Computed values

## CoNi₄Si₅ (No. 65)
MACE-MPA-0 (machine-learned potential) results
ΔHf: -0.31 eV per atom

## ordered PtSTe₀.₂₅Se₀.₇₅, 2D sheet
PBEsol results
mean nearest-neighbour distance: 2.444 Å
height difference Δz between the highest and lowest atoms: 2.773 Å
lattice constant a: 7.290 Å
average nearest-neighbor distance around Se (CN = 3): 2.471 Å
average nearest-neighbor distance around Te (CN = 3): 2.611 Å

## CdPt₃(111) slab (No. 221), 4.6-Å-thick slab
PBEsol results
density of states within about 0.2 eV of the Fermi energy: 1.155 states/eV per atom

## MnFeNi2 (I-4m2), (100) surface, 3.6 Å film
PET-OMat-S (machine-learned potential) results
γ_surf: 2.15 J/m²